Computed values

clean Pt(111), reaction Cu(acac)2 → Cu(acac)* + acac* (dissociative adsorption), 1.07 nm² cell
functional: r2SCAN+rVV10
remark: its electronic state is in doubt
ZPE correction to the adsorption energy of the unreacted adsorbed state: -0.02 eV

zinc-blende CdTe, Pd_Cd
functional: DFT-HSE06
remark: a charge may not be stable
q_min (lowest stable charge state): -2 e

TiSi2 in Cmcm, Os on Ti's site
functional: PBEsol on r2SCAN geometries
remark: not checked against measurements
defect formation energy of dissolved Os, chemical potentials fixed by bulk Os and bulk Ti: 2.86 eV

a bilayer of ZrSSe (S-Zr-Se from the bottom) in AbC CaB stacking, sites lettered from the bottom, anions in capitals
functional: r2SCAN+rVV10
remark: not checked against measurements
relative energy with respect to AbC AbC stacking: 78.66 meV per unit cell
d_int (distance between the layers' facing atomic planes): 3.634 Å
electrostatic potential difference (vacuum above minus vacuum below): -147.2 mV